Simulation summary

Q: What does r2SCAN ΔSCF on r2SCAN+rVV10 geometries give for a surface Ru atom (bonded to 9 Ru, and to O of the adsorbate; level with the adsorbate-free surface's top heavy atom; one of 3 alike) beside intact adsorbed O2 on clean Ru(0001) surface (coverage 0.99 per nm²) (remark: at best metastable, as a reacted form is lower)?
A: The binding energy of the Ru 3d5/2 photoemission line (zero at the Fermi level, calibrated using one measured line) is 279.81 eV, the Ru 3d5/2 binding energy shift relative to the substrate peak is -0.19 eV, the initial-state contribution to the Ru 3d5/2 core-level shift relative to the substrate peak is -0.11 eV and the core-hole screening contribution to the Ru 3d5/2 BE shift relative to the substrate signal is -0.08 eV.

Task: estimate the rev-vdW-DF2 result for the CH3NC(CH3)NCH2 adsorbate on the Al3Sc(111) slab with mixed Al–Sc termination and a pre-existing N adlayer of 12.1 atoms/nm² (1.16 nm² cell) (remark: the surface itself rearranges; the layer has a lower arrangement that the search missed; may include a further rebuilding of the surface).
Answer: minimum adsorbate–surface C–Al distance 2.00 Å, minimum adsorbate–surface N–Al distance 1.96 Å, minimum adsorbate–surface N–Sc distance 2.26 Å, length of the longest C-N bond within the adsorbed species 1.51 Å and length of the C–C bond in the adsorbed state 1.50 Å

Task: estimate the B2GP-PLYP-D3(BJ)//ωB97X-D3(BJ) result for the gas-phase dissociative ionization e⁻ + AsH(tBu) → As(tBu)⁺ (rearranged) + H + 2 e⁻ (remark: not checked against measurements).
Answer: 0 K thermochemical threshold energy 10.66 eV

Q: What does transition-state theory on r2SCAN+rVV10 give for the reaction O-H* + TiCl4 → O-TiCl3* + HCl at a full inhibitor layer of bis(dimethylamino)dimethylsilane (bound by SiMe2(NMe2)2 + H* → SiC4H12N* + C2H7N; 2.1 per nm²) on non-crystalline SiO2 with 4.1 surface OH groups per square nanometer (1.45 nm² cell, gas at 10 Pa) (remark: not checked against measurements; one patch of a glass that a learned potential made; the slab has a lower form; with estimated vibrations)?
A: The Arrhenius activation energy referenced to the adsorbed state at 250 °C is 0.57 eV, the lg(A/s⁻¹) for the forward reaction of the adsorbed reactant, T = 250 °C is 13.1, the log10 of the rate constant from the adsorbed state in s⁻¹ at 250 °C is 7.6, the lg(k_rev/s⁻¹), T = 250 °C is 10.8 and the log10 of the fraction of impinging molecules that react at 250 °C is -3.5.

Q: What does LAK on r2SCAN geometries give for an In atom (bonded to 5 O; 2.51 Å from the defect) at interstitial H (charge +1; as a hydroxyl; nearest metals In at 2.5 Å, In at 2.5 Å, In at 2.7 Å, In at 2.8 Å and In at 2.9 Å) in non-crystalline In2O3 (remark: such values missed their lab check, which had only other elements; a learned potential made the glass)?
A: The ¹¹⁵In C_Q is 170 MHz.

Q: What does HSE06 on r2SCAN geometries give for an O atom (bonded to 4 In; 2.78 Å from the defect) at interstitial H (charge -1; as a hydroxyl; nearest metals In at 2.6 Å, In at 2.8 Å, In at 2.8 Å, In at 2.9 Å and Ga at 3.0 Å) in amorphous In-Ga oxide (In:Ga = 3:1) (remark: such values missed their lab check; a learned potential made the glass; the structure isn't a minimum in HSE06; it may ionize in a larger cell; metals trap two of the electrons, and in HSE06 such forms are almost never as stable as charge +1; includes a lasting rearrangement of the glass)?
A: The C_Q(¹⁷O) is 2.44 MHz.

Task: estimate the GGA-PBEsol result for O interstitial at the Σ3 (111)[1-10] symmetric tilt grain boundary in CsCl-type NiAl (one solute atom per 0.57 nm²) (remark: not checked against measurements).
Answer: interstitial segregation energy from bulk NiAl at the lowest-energy segregation site (negative if exothermic) -1.32 eV

Task: estimate the LAK on r2SCAN geometries result for an O atom (bonded to 1 In, 2 Ga and 1 Zn; 3.53 Å from the defect) at interstitial H (charge -1; as a hydroxyl; nearest metals Ga at 2.4 Å, Ga at 2.5 Å, Zn at 2.5 Å, Ga at 2.8 Å and In at 2.8 Å) in melt-quenched amorphous InGaZnO4 (quench rate 3 K/ps) (remark: such values missed their lab check; a learned potential made the glass; the structure isn't a minimum in HSE06; metals trap two of the electrons, and in HSE06 such forms are almost never as stable as charge +1; includes a lasting rearrangement of the glass).
Answer: C_Q(¹⁷O) -3.96 MHz

Task: estimate the transition-state theory on optB88-vdW//r2SCAN+rVV10 (no better than guessing on published processes) result for the initial uptake of tricarbonyl(2,3-dimethylbutadiene)ruthenium after the inhibitor acetylacetone (enol) (100 Pa; a layer with a one-molecule gap in each cell wherever it stays) on clean Ru(0001) vs. SiOCH modelled as methylated a-SiO2 with 2.8 Si-CH3/nm² and 1.4 OH/nm² (precursor at 10 Pa) (remark: r2SCAN+rVV10 missed its lab check on sticking probabilities; first steps on ideal surfaces, not a film's selectivity; one patch of a glass that a learned potential made; the limits are for a further step that takes 1 s or no time; the slab may have a lower form; this approach missed its lab check on selectivity; uptake on Ru(0001) may be too high; uptake on SiOCH may be too low).
Answer: lower bound on log10 of the ratio of uptake rates, Ru(0001) to SiOCH, at 250 °C 9.7, lower bound on log10 of the ratio of uptake rates, Ru(0001) to SiOCH, at 350 °C 9.2, upper limit of the common logarithm of the uptake rate on Ru(0001) divided by that on SiOCH, 250 °C 11.5 and upper limit of the common logarithm of the uptake rate on Ru(0001) divided by that on SiOCH, 350 °C 11.7

Q: What does r2SCAN+rVV10 give for Ga(iPr)3 adsorbed on bare Cu(111) (coverage 0.67 per nm², reacted: split into GaC6H14 (on Cu) and C3H7 (on Cu), 1 Ga-C bond opened) (remark: this method missed its lab check; other products may be lower)?
A: The adsorption energy with surface reaction, referenced to the gas-phase molecule (exothermic negative) is -1.73 eV.

Task: estimate the scalar-relativistic LDA result for an isolated pair of neutral Li and Ne atoms (lowest electronic state found, head-on collision, by centre-of-mass energy) (remark: not checked against measurements).
Answer: internuclear separation at closest approach for E = 1 eV 1.408 Å, internuclear separation at closest approach for E = 3 eV 1.204 Å, internuclear separation at closest approach for E = 10 eV 0.978 Å, internuclear separation at closest approach for E = 30 eV 0.769 Å, internuclear separation at closest approach for E = 100 eV 0.519 Å and internuclear separation at closest approach for E = 300 eV 0.3111 Å

Task: estimate the r²SCAN result for a Zn atom (bonded to 4 O; 3.83 Å from the defect) at an O vacancy holding one H (charge +1; as H on metal; the missing O was bonded to 1 Ga and 2 Zn; nearest metals Ga at 1.7 Å, Zn at 1.9 Å, Zn at 2.9 Å, Ga at 3.4 Å and Zn at 3.4 Å) in amorphous indium gallium zinc oxide with an atomic ratio of In:Ga:Zn = 1:1:4 (remark: not checked against measurements; a learned potential made the glass; without the cell's charged background, about 0.2 eV higher per unit of positive charge; with the core hole its sign may differ).
Answer: initial-state ΔBE(Zn 1s) vs. the Zn mean in the defect-free film 0.20 eV and Zn 1s binding energy shift without final-state effects, relative to the same atom in the absence of the defect -0.12 eV

Q: What does GGA-PBEsol give for wurtzite AlN with Zn on 4.17% of the cation sites and O on 4.17% of the anion sites (stress-free, one quasi-random Al46Zn2N46O2 cell) (remark: not checked against measurements)?
A: The lattice parameter a is 3.117 Å and the c-axis length is 4.993 Å.

Task: estimate the B2GP-PLYP-D3(BJ)//ωB97X-D3(BJ) result for the gas-phase dissociative ionization e⁻ + FeCpEt(CO) → FeCpEt + CO⁺ + 2 e⁻ (remark: not checked against measurements; a ground state's spin is unsure).
Answer: 0 K thermochemical threshold energy 15.55 eV

Task: estimate the HSE result for a Si dangling bond (backed by two Ge and one Si) near the interface of HfO2/SiO2 on Si0.75Ge0.25(001) strained to Si (0.6 Å into the Si0.75Ge0.25 from interface 4, the lower (001) face of Si0.75Ge0.25 against SiO2, total charge 0, reaction: Si-H + H′2 → Si-H′ + HH′) (remark: one path at one site in one model; more than one step, with one saddle converged; this method missed its lab check).
Answer: energy of the activated complex (ref. charge-neutral passivated site alone and free H2) 3.19 eV

Task: estimate the r2SCAN+rVV10//rev-vdW-DF2 result for the reaction CH3CH2O* → CH3CHO* + H* on Rh(111) (remark: the same calculation in rev-vdW-DF2 missed its lab check; the slab's lower magnetic state isn't used).
Answer: activation energy from the adsorbed reactant 0.56 eV